At the PET-OMat-S (machine-learned potential) level, orthorhombic Nb$_2$Mo$_3$Co$_3$ (Amm2) shows a formation energy of 0.18 eV per atom. According to DFT (PBE), monoclinic GeTi$_2$O$_6$ (C2) has a formation energy of -2.49 eV per atom. At the DFT (PBE) level, Hf2ZrSiO8 (P2) shows a formation energy of -3.17 eV per atom. At the DFT (PBE) level, ilmenite AgSbO3 (R-3) (remark: doubtful: it includes the strain energy of another functional's geometry) shows a formation energy of -0.74 eV per atom. At the WC level, PtPdGe2 (Pmc21) (remark: doubtful: it includes the strain energy of another functional's geometry) shows a formation energy of -0.50 eV per atom. According to PET-OMAD-S (machine-learned potential), orthorhombic GeSi$_9$ (Imm2) has a formation energy of 0.00 eV per atom. According to DFT (PBE), cubic Sr$_2$TiGeO$_6$ (Fm$\bar{3}$m) has a formation energy of -2.67 eV per atom. According to PET-OMat-S (machine-learned potential), an ultrathin sheet of BiPS$_3$ has a formation energy of -0.14 eV per atom.